First-principles data

Within DFT-PBEsol, tetragonal CrPdAu$_2$ in P4/mmm, tetragonal is found to have a magnetic moment per atom of 1.03 μB/atom.
Within DFT (r2SCAN), the (11-20) face of rhombohedral PdNi$_3$ in R-3m, rhombohedral (d$_{slab}$ = 3.9 Å) is found to have a magnetic moment per atom of 0.70 μB/atom.
cubic Nb$_2$MoCo in Fm-3m, cubic was studied in DFT-PBEsol, where its magnetic moment per atom equals 0.27 μB/atom.
Fe2PtAl3 in P4/mmm was studied in SOGGA, where its magnetic moment per atom equals 0.09 μB/atom.
Within r2SCAN+rVV10, Hf5MnFe4 in P4/mmm is found to have a magnetic moment per atom of 0.04 μB/atom.
Within DFT (LDA), the (010) surface of PuOsB4 in Cmmm (4.7 Å film) (remark: not the ground state) is found to have a magnetic moment per atom of 0.66 μB/atom.
Within PBEsol0, FeK2O4Tl in I-4, No. 82 (remark: not the ground state) is found to have a magnetic moment per atom of 0.62 μB/atom.
Within DFT-PBEsol, the (001) face of cotunnite-type MnF$_2$ (d$_{slab}$ = 3.4 Å) (remark: not the ground state) is found to have a magnetic moment per atom of 1.67 μB/atom.
The (010) face of monoclinic Ru$_3$Co$_2$Ni$_2$ in Cm, monoclinic (d$_{slab}$ = 3.9 Å) was studied in DFT (r2SCAN), where its magnetic moment per atom equals 1.12 μB/atom.
monoclinic Fe$_3$Pt$_6$MnNi$_2$ in C2/m, monoclinic was studied in r2SCAN+rVV10 (remark: not the ground state), where its magnetic moment per atom equals 1.55 μB/atom.
The (10-10) face of hexagonal MnFeSi in P-62m, hexagonal (d$_{slab}$ = 10.9 Å) was studied in DFT (r2SCAN), where its magnetic moment per atom equals 1.77 μB/atom.
orthorhombic CoTeMoO$_6$ in P2$_1$2$_1$2, orthorhombic was studied in DFT (r2SCAN) (remark: not the ground state), where its magnetic moment per atom equals 0.33 μB/atom.